{"compound": "Sr3PbO4", "space_group": "Amm2, no. 38", "method": "HSE06 hybrid DFT", "theoretical E_gap [eV]": 2.75}
{"compound": "CsMgH2F", "space_group": "P4/mmm", "method": "HSE06 hybrid DFT", "theoretical E_g^dir [eV]": 3.977, "hole effective mass m_h* harmonically averaged over directions [m0]": 0.597}
{"compound": "AgCuAl2", "space_group": "Pmm2, no. 25", "method": "r2SCAN meta-GGA", "crystallographic density D_x [g/cm3]": 6.361, "mean nearest-neighbour distance [Å]": 2.679, "unit-cell parameter a [Å]": 2.799, "lattice parameter b [Å]": 4.469, "lattice constant c [Å]": 4.703, "mean bond length between the Al site and its 12 nearest neighbours [Å]": 2.753}
{"compound": "Cs2ThSnS4", "space_group": "P2/m, no. 10", "method": "GGA-PBEsol", "static ε_r": 24.8}
{"compound": "LaIr3Rh2", "space_group": "P6/mmm, no. 191", "method": "r2SCAN+rVV10", "atomic volume [Å^3/atom]": 17.5}
{"compound": "Ti3TaIn2", "space_group": "P4/mmm, no. 123", "system": "2.5 GPa", "method": "GGA-PBEsol", "min. optical phonon freq. at Γ (imag. as negative) [cm-1]": 98.74}
{"compound": "ZrIrAuIn", "space_group": "F-43m, no. 216", "method": "optB88-vdW", "density of states within about 0.2 eV of the Fermi energy [states/eV per atom]": 0.651, "avg. Fermi velocity v_F [10⁵ m/s]": 4.635}
{"compound": "H3SBr", "space_group": "R3m", "system": "-1.5% uniaxial strain along [1-100]", "method": "optB88-vdW", "strain energy E_s [meV per atom]": 0.248, "uniaxial stress (tension positive) [GPa]": -0.333}